Calculated properties

When Na6Co(SO4)4·4H2O (P-1) is calculated with HSE06, the largest absolute integrated magnetization in any Co atomic sphere is 2.63 μB.
We ran HSE06 on RaSm2Mn2O7 (I4/mmm) (remark: 4f moments left out) and found that its largest absolute integrated magnetization in any Mn atomic sphere is 3.50 μB.
When MnCrCl6 (C2) is calculated with HSE06, the largest absolute integrated magnetization in any Mn atomic sphere is 3.74 μB and the largest absolute integrated magnetization in any Cr atomic sphere is 2.72 μB.
We ran HSE06 on La2MnFeO6 (C2/m) and found that its largest absolute integrated magnetization in any Fe atomic sphere is 3.98 μB and its largest absolute integrated magnetization in any Mn atomic sphere is 3.35 μB.
We ran HSE06 on Co5CrO12 (P-1) and found that its largest absolute integrated magnetization in any Cr atomic sphere is 1.67 μB and its largest absolute integrated magnetization in any Co atomic sphere is 1.06 μB.
We ran HSE06 on Tl2FeSnCl6 (P-1) and found that its largest absolute integrated magnetization in any Fe atomic sphere is 3.58 μB.
We ran HSE06 on Y2PdGeSi (C2/m) and found that its largest absolute integrated magnetization in any Y atomic sphere is 0.15 μB.
We ran HSE06 on CrSn(PO4)2 (P2_1/m) and found that its largest absolute integrated magnetization in any Cr atomic sphere is 3.11 μB.